{"formula": "SiTiON glass (30.6 at.% Si, 3.4 at.% Ti, 62 at.% O and 4 at.% N)", "xc": "HSE", "remark": "a learned potential made the glass", "computed band gap including tail states [eV]": 4.111}
{"formula": "amorphous Ga29Ge29In29Zn13 oxide", "xc": "r2SCAN+rVV10", "remark": "a learned potential made the glass", "minimum thermal conductivity at room temperature (Cahill-Pohl model) [W/m-K]": 0.92, "Cahill–Pohl κ_min in the high-temperature limit [W/m-K]": 1.0, "longitudinal acoustic velocity [km s⁻¹]": 4.87, "shear wave speed [km s⁻¹]": 2.58}